Calculated properties

- ScPtZn (space group Pnma): r²SCAN crystal density 9.82 g/cm^3, formation energy ΔE_cp relative to the most competing phases 25 meV atom⁻¹, E_coh 4.72 eV atom⁻¹, Fermi-level density of states 0.44 per eV per atom
- AcRuGa2 (space group Cmcm): r²SCAN crystal density 8.69 g/cm^3, formation energy ΔE_cp relative to the most competing phases 1 meV atom⁻¹, E_coh 4.45 eV atom⁻¹, Fermi-level density of states 0.54 per eV per atom
- TcPd9As (space group Pmmm): r²SCAN crystal density 11.09 g/cm^3, formation energy ΔE_cp relative to the most competing phases 48 meV atom⁻¹, E_coh 4.31 eV atom⁻¹, Fermi-level density of states 0.61 per eV per atom
- Mg2NiBeSi2 (space group Pmn21): r²SCAN crystal density 3.35 g/cm^3, E_coh 3.73 eV atom⁻¹, Fermi-level density of states 0.348 per eV per atom